Calculated properties

Compound, Space group, Method, Plasma energy [eV], Fermi-surface rms average of vF [×10⁵ m/s], λ × ρ0 [×10⁻¹⁶ Ω m²], "ωp,min [eV]", Maximum plasma frequency [eV], ρλ product along the best axis [×10⁻¹⁶ Ω m²]
AlAgZr, Pnma, r²SCAN, 1.93, 2.75, 39.6, 1.83, 2.09, 36.7
Ti3Zr3SiAs2, P-62m, r²SCAN, 1.83, 2.69, 41.8, 1.79, 1.85, 40.6
Ni4Pa3Si4, Immm, r²SCAN, 2.05, 1.84, 23.2, 1.92, 2.25, 19.7
Sr3Pd4Sb4, Pmmm, r²SCAN+rVV10, 3.21, 5.88, 29.4, 2.90, 3.73, 22.7